1. BaMg2Sn2 (P4/nmm), (100) surface, 4.9 Å film: PET-OMAD-S (machine-learned potential) surface energy σ 0.64 J/m^2
2. NiV2S4 (C2/m), (010) surface, 6.3 Å film: DFT-PBEsol surface energy σ 0.79 J/m^2
3. Ge1 I1 K1 O6 (P312), (112̄0) face, d_slab = 7.6 Å: DFT-HSE06 surface energy σ 0.93 J/m^2
4. C4 Hf1 Si1 Zr2 (P3m1), (112̄0) face, d_slab = 5.2 Å: DFT-r2SCAN surface energy σ 1.74 J/m^2
5. Ag1 Al1 Co2 (P3m1), (112̄0) face, d_slab = 6.7 Å: PET-OMat-S (machine-learned potential) surface energy σ 1.27 J/m^2
6. Cd1 S3 Zn2 (R3m), (112̄0) face, d_slab = 7.8 Å: PET-OMAD-S (machine-learned potential) surface energy σ 0.38 J/m^2
7. Be1 Cu2 I4 (I4̄2m), (101) face, d_slab = 21.0 Å: DFT (LDA) (remark: doubtful: it includes the strain energy of another functional's geometry) surface energy σ 0.21 J/m^2
8. Mo6 Nb1 (R3̄m), (0001) face, d_slab = 19.1 Å: DFT-PBEsol surface energy σ 3.53 J/m^2
9. Ge1 Ta1 Ti1 (I4/mmm), (001) face, d_slab = 7.1 Å: DFT-PBEsol surface energy σ 1.55 J/m^2
10. ordered In₀.₈Ga₀.₂P₀.₂As₀.₈ (Cm), (010) face, d_slab = 4.2 Å: DFT-r2SCAN surface energy σ 0.49 J/m^2
11. Ga3PAs2 (C2221), (110) surface, 10.6 Å film: DFT-HSE06 surface energy σ 1.10 J/m^2
12. Li3As (P63/mmc), (0001) surface, 7.8 Å film: rev-vdW-DF2 (remark: doubtful: it includes the strain energy of another functional's geometry) surface energy σ 0.55 J/m^2
13. Ag2 Al1 Ti1 (P4/mmm), (110) face, d_slab = 6.3 Å: r2SCAN+rVV10 (remark: doubtful: it includes the strain energy of another functional's geometry) surface energy σ 1.52 J/m^2
14. Ga1 La4 Zn3 (R3̄m), (112̄0) face, d_slab = 13.1 Å: DFT-r2SCAN (remark: doubtful: the cell's symmetry or starting geometry may have kept it from a lower structure) surface energy σ 0.84 J/m^2
15. GaAlN2 (Pna21), (010) surface, 15.7 Å film: DFT-PBEsol surface energy σ 2.15 J/m^2
16. Pd8 Ti1 (I4/mmm), (001) face, d_slab = 3.9 Å: MACE-MPA-0 (machine-learned potential) surface energy σ 1.50 J/m^2
17. Al4 Ni5 Zr1 (P4/mmm), (110) face, d_slab = 4.1 Å: N12 (remark: doubtful: it includes the strain energy of another functional's geometry) surface energy σ 1.89 J/m^2
18. Hf3ZrPd2 (P4mm), (110) surface, 4.6 Å film: DFT-PBEsol surface energy σ 1.96 J/m^2
19. Au1 P1 Sr1 (P2₁3), (110) face, d_slab = 9.3 Å: DFT-PBEsol surface energy σ 0.63 J/m^2
20. ilmenite-type ZnGeO₃ (R3̄), (101̄1) face, d_slab = 4.1 Å: DFT-r2SCAN surface energy σ 0.92 J/m^2
21. In6 La1 Y2 (P6/mmm), (101̄0) face, d_slab = 14.7 Å: DFT-PBEsol surface energy σ 0.80 J/m^2
22. Al1 Na1 Se2 (I4/mcm), (100) face, d_slab = 15.1 Å: optB86b-vdW (remark: doubtful: it includes the strain energy of another functional's geometry) surface energy σ 0.33 J/m^2
23. Br2 Cl2 Cs2 Pb1 (I4/mmm), (001) face, d_slab = 8.9 Å: HISS+SOC (remark: doubtful: it includes the strain energy of another functional's geometry) surface energy σ 0.08 J/m^2
24. Al1 In1 N1 Sb1 (P3m1), (112̄0) face, d_slab = 5.8 Å: PET-OMAD-S (machine-learned potential) surface energy σ 0.40 J/m^2
25. Ga1 Se1 Zr1 (P4/nmm), (100) face, d_slab = 7.3 Å: MACE-MPA-0 (machine-learned potential) surface energy σ 1.03 J/m^2
26. Co1 Ge1 (Pnma), (001) face, d_slab = 12.1 Å: DFT-PBEsol surface energy σ 2.06 J/m^2
27. Bi1 Ni1 Sn1 (R3̄m), (112̄0) face, d_slab = 6.4 Å: SevenNet-l3i5 (machine-learned potential) surface energy σ 0.47 J/m^2
28. Ru1 Zn3 (I4/mmm), (100) face, d_slab = 9.3 Å: DFT-PBEsol surface energy σ 1.94 J/m^2
29. Sc5Ru4Pt (P4/mmm), (101) surface, 12.5 Å film: DFT-PBEsol surface energy σ 2.38 J/m^2
30. VCr2Mn3 (P4/mmm), (101) surface, 8.0 Å film: DFT-HSE06 (remark: doubtful: it includes the strain energy of another functional's geometry) surface energy σ 3.67 J/m^2
31. Ge2 Mo1 Zr2 (P4/mbm), (100) face, d_slab = 10.2 Å: vdW-DF3-opt2 (remark: doubtful: it includes the strain energy of another functional's geometry) surface energy σ 2.46 J/m^2
32. Al4 Ta2 Zr1 (I4/mmm), (101) face, d_slab = 12.6 Å: DFT-r2SCAN surface energy σ 2.05 J/m^2